First-principles data

According to DFT-PBEsol, PdNi2Al (space group P4/mmm) has a near-Fermi-level density of states (DOS, window half-width ≈ 0.2 eV) of 0.887 states/eV per atom, a ⟨vF⟩ of 2.607 10⁵ m/s, a spin polarisation in the vicinity of the Fermi level of -38.89 %, a Voigt–Reuss–Hill shear modulus of 85.15 GPa, a VRH Young's modulus of 223.3 GPa and an elastic tensor component C11 of 259.0 GPa.
According to DFT-PBEsol, TiNbFe (space group Imma) has a bulk modulus B0 of 184 GPa.
At the DFT-r2SCAN level, La2Sc4In3Ga3 (space group I4/mmm) shows a near-Fermi-level density of states (DOS, window half-width ≈ 0.4 eV) of 0.624 states/eV per atom, a frequency of the highest optical mode at Γ in the computed cell of 232.2 cm^-1 and a mixing energy relative to LaSc2In3 and LaSc2Ga3 in the P4/mmm structure of 30.26 meV per atom.
According to PET-OMAD-S+D3(BJ) (machine-learned potential), Cd2HgSTe2 (space group I-4m2) (remark: without LO-TO splitting) has a highest Γ-point phonon frequency of 253 cm^-1.
According to HISS+SOC, AgCuSc2Se4 (space group I-42m) (ε_[001] = +1.5%, uniaxial) has a calculated energy band gap of 2.64 eV.
At the PET-OMAD-S (machine-learned potential) level, ordered CdS0.2Se0.8 (space group R3m) (remark: without LO-TO splitting) shows a highest Γ-point phonon frequency of 272 cm^-1.
At the PBEsol+D3(BJ) level, Cs3H2F (space group P-3m1) shows an average high-frequency dielectric constant of 2.883, a direction-averaged n(0) of 1.698 and a Δn (ne − no) of -0.001.
According to B1WC, chalcopyrite AgGaSe2 (space group I-42d) has a calculated energy band gap of 1.33 eV. Experiment gives AgGaSe2 (I-42d) a band gap of 1.85 eV (chalcopyrite).
According to HISS, Ca2VO3 (space group Immm) (ε_[010] = -1.6%, uniaxial) has a net magnetic moment μ of 0.00 μB per atom.
At the rev-vdW-DF2 level, Ta4NbW (space group C2/m) shows a near-Fermi-level density of states (DOS, window half-width ≈ 0.2 eV) of 1.146 states/eV per atom.
According to GW (G0W0 from PBE), HgSb2Se2Cl2 (space group C2/m) (biaxially strained by +1.6% in the (001) plane) has a calculated smallest valence-to-conduction band gap at the same k-point of 1.735 eV.
At the rVV10 level, Li2OsCl6 (space group R-3) shows a near-Fermi-level density of states (DOS, window half-width ≈ 0.2 eV) of 0.635 states/eV per atom, a spin polarisation in the vicinity of the Fermi level of -99.97 %, a Voigt–Reuss–Hill shear modulus of 11.48 GPa, a VRH Young's modulus of 29.23 GPa, an elastic tensor component C11 of 50.98 GPa and an elastic tensor component C12 of 15.63 GPa.